First-principles data

AlFePa (space group C2/m) | r2SCAN meta-GGA | charge-current spin polarization P$_j$ (majority spin positive): 0.00 % | lowest Drude plasma frequency in any crystal direction: 2.01 eV | largest plasma energy ħω_p along any direction: 2.53 eV | electron mean free path–resistivity product λρ_0: 28.2 10⁻¹⁶ Ω m² | best-axis ρλ product: 23.5 10⁻¹⁶ Ω m² | resistivity–mean free path product along the least favorable axis: 33.4 10⁻¹⁶ Ω m²
Sr2AgAl7 (space group P4mm) | r2SCAN meta-GGA | charge-current spin polarization P$_j$ (majority spin positive): 0.00 % | lowest Drude plasma frequency in any crystal direction: 1.35 eV | largest plasma energy ħω_p along any direction: 4.77 eV | electron mean free path–resistivity product λρ_0: 25.5 10⁻¹⁶ Ω m² | best-axis ρλ product: 18.0 10⁻¹⁶ Ω m² | resistivity–mean free path product along the least favorable axis: 149.9 10⁻¹⁶ Ω m²